{"compound": "CoNi2Zn", "space_group": "No. 139", "system": "substitutional platinum on the cobalt site, on 1 of 8 sublattice sites", "method": "MACE-MPA-0 (machine-learned potential)", "substitutional energy [eV]": -0.6}
{"compound": "CaNb6Sn6", "space_group": "No. 191", "system": "substitutional bismuth on the tin site (site 2 of 3), on 1 of 18 sublattice sites", "method": "DFT (r2SCAN)", "substitutional energy [eV]": 0.3}
{"compound": "GaSb", "system": "substitutional iridium on the gallium site, on 1 of 16 sublattice sites", "method": "DFT (LDA)", "remark": "doubtful: it includes the strain energy of another functional's geometry", "substitutional energy [eV]": 1.7}
{"compound": "Co2AlSi2", "space_group": "No. 164", "system": "substitutional palladium on the cobalt site, on 1 of 12 sublattice sites", "method": "MACE-MPA-0 (machine-learned potential)", "substitutional energy [eV]": 0.5}
{"compound": "PuIr3B2", "space_group": "No. 191", "system": "substitutional palladium on the iridium site, on 1 of 18 sublattice sites", "method": "DFT (LDA)", "remark": "doubtful: it includes the strain energy of another functional's geometry", "substitutional energy [eV]": 0.6}
{"compound": "TaRuNiCu", "space_group": "Pmmm", "system": "Sc substituting for Ta, 1 in 8", "method": "MACE-MPA-0 (machine-learned potential)", "substitutional energy [eV]": -0.5}
{"compound": "Ba2ZrTiO6", "space_group": "Fm-3m", "system": "V substituting for Ti, 1 in 4", "method": "DFT-PBEsol", "substitutional energy [eV]": 2.5}
{"compound": "H3Sn2PCO3Cl2", "space_group": "No. 2", "system": "substitutional arsenic on the carbon site, on 1 of 4 sublattice sites", "method": "SCAN+rVV10", "remark": "doubtful: it includes the strain energy of another functional's geometry", "substitutional energy [eV]": 3.4}
{"compound": "Ca5P8", "space_group": "No. 12", "system": "substitutional potassium on the calcium site (site 1 of 3), on 1 of 10 sublattice sites", "method": "DFT (LDA)", "remark": "doubtful: it includes the strain energy of another functional's geometry", "substitutional energy [eV]": 2.8}
{"compound": "Mg14InGa", "space_group": "No. 123", "system": "substitutional lead on the gallium site, on 1 of 4 sublattice sites", "method": "r2SCAN+SOC", "remark": "doubtful: it includes the strain energy of another functional's geometry", "substitutional energy [eV]": -0.1}
{"compound": "Hf2Ta2SSe7", "space_group": "No. 156", "system": "substitutional niobium on the tantalum site (next to 3 S and 3 Se), on 1 of 6 sublattice sites", "method": "MS0", "remark": "doubtful: it includes the strain energy of another functional's geometry", "substitutional energy [eV]": -0.2}
{"compound": "CoPtCu2", "space_group": "P4mm", "system": "Ir substituting for Pt, 1 in 8", "method": "DFT (r2SCAN)", "substitutional energy [eV]": 0.5}
{"compound": "RuNiSi", "space_group": "No. 156", "system": "substitutional cobalt on the nickel site (next to 3 Ni, 6 Ru and 5 Si), on 1 of 12 sublattice sites", "method": "DFT (r2SCAN)", "substitutional energy [eV]": 0.2}
{"compound": "BaRh2GaAs", "space_group": "I4mm", "system": "Sn substituting for Ga, 1 in 5", "method": "hybrid DFT (HSE06)", "substitutional energy [eV]": 0.5}
{"compound": "SrHfO3", "space_group": "No. 63", "system": "substitutional yttrium on the strontium site (8-fold site), on 1 of 8 sublattice sites", "method": "DFT-PBEsol", "substitutional energy [eV]": 1.4}
{"compound": "In2ZrSe3", "space_group": "No. 11", "system": "substitutional antimony on the selenium site (3-fold site), on 1 of 12 sublattice sites", "method": "hybrid DFT (HSE06)", "remark": "doubtful: it includes the strain energy of another functional's geometry", "substitutional energy [eV]": 2.1}
{"compound": "NbVO5", "space_group": "No. 62", "system": "substitutional tantalum on the niobium site, on 1 of 4 sublattice sites", "method": "DFT-PBEsol", "substitutional energy [eV]": -0.7}
{"compound": "CsRbSnI6", "space_group": "No. 216", "system": "substitutional iron on the tin site, on 1 of 4 sublattice sites", "method": "SevenNet-0 (machine-learned potential)", "substitutional energy [eV]": 1.4}
{"compound": "Ga6As5Sb", "space_group": "No. 25", "system": "substitutional silicon on the arsenic site (site 2 of 3), on 1 of 20 sublattice sites", "method": "r2SCAN+SOC", "remark": "doubtful: it includes the strain energy of another functional's geometry", "substitutional energy [eV]": 1.3}
{"compound": "sulphotsumoite (Bi3Te2S)", "system": "substitutional silicon on the bismuth site (next to 3 Bi), on 1 of 18 sublattice sites", "method": "DFT (LDA)", "remark": "doubtful: it includes the strain energy of another functional's geometry", "substitutional energy [eV]": 1.2}
{"compound": "CuNO3", "space_group": "No. 167", "system": "substitutional phosphorus on the nitrogen site, on 1 of 8 sublattice sites", "method": "SCAN", "remark": "doubtful: it includes the strain energy of another functional's geometry", "substitutional energy [eV]": -5.7}
{"compound": "Zr4GaAl", "space_group": "No. 124", "system": "substitutional lead on the gallium site, on 1 of 4 sublattice sites", "method": "DFT-PBEsol", "substitutional energy [eV]": 0.8}
{"compound": "CdZn5S4Te2", "space_group": "No. 156", "system": "substitutional arsenic on the sulfur site (site 4 of 4), on 1 of 16 sublattice sites", "method": "DFT (LDA)", "remark": "doubtful: it includes the strain energy of another functional's geometry", "substitutional energy [eV]": 2.2}
{"compound": "Sc3NiGa2Al3", "space_group": "No. 157", "system": "substitutional mercury on the gallium site, on 1 of 6 sublattice sites", "method": "AM05", "remark": "doubtful: it includes the strain energy of another functional's geometry", "substitutional energy [eV]": 0.7}
{"compound": "Zr5Te4", "space_group": "No. 87", "system": "substitutional bismuth on the zirconium site (12-fold site), on 1 of 15 sublattice sites", "method": "SOGGA", "remark": "doubtful: it includes the strain energy of another functional's geometry", "substitutional energy [eV]": 1.0}
{"compound": "SnSiGe2", "space_group": "P-4m2", "system": "Ga substituting for Si (site 1 of 2), 1 in 8", "method": "DFT (LDA)", "substitutional energy [eV]": 0.0}
{"compound": "BaLa2Te4", "space_group": "No. 63", "system": "substitutional bismuth on the tellurium site (next to 2 Ba and 2 La), on 1 of 16 sublattice sites", "method": "DFT-PBEsol", "substitutional energy [eV]": 2.4}
{"compound": "BiAt", "space_group": "No. 12", "system": "substitutional antimony on the bismuth site (3-fold site), on 1 of 12 sublattice sites", "method": "SG4", "remark": "doubtful: it includes the strain energy of another functional's geometry", "substitutional energy [eV]": 0.1}
{"compound": "FeNbGe2", "space_group": "No. 129", "system": "substitutional vanadium on the niobium site, on 1 of 8 sublattice sites", "method": "r2SCAN+rVV10", "remark": "doubtful: it includes the strain energy of another functional's geometry", "substitutional energy [eV]": 0.7}
{"compound": "SrCaIr2Si2", "space_group": "No. 99", "system": "substitutional nickel on the iridium site, on 1 of 8 sublattice sites", "method": "DFT (r2SCAN)", "substitutional energy [eV]": 1.0}
{"compound": "ZrAg5", "space_group": "No. 12", "system": "substitutional copper on the silver site (next to 12 Ag), on 1 of 30 sublattice sites", "method": "PET-OMAD-S (machine-learned potential)", "substitutional energy [eV]": 0.4}
{"compound": "cubic ZrC", "system": "substitutional silver on the zirconium site, on 1 of 16 sublattice sites", "method": "r2SCAN+D3(BJ)-ATM", "substitutional energy [eV]": 7.3}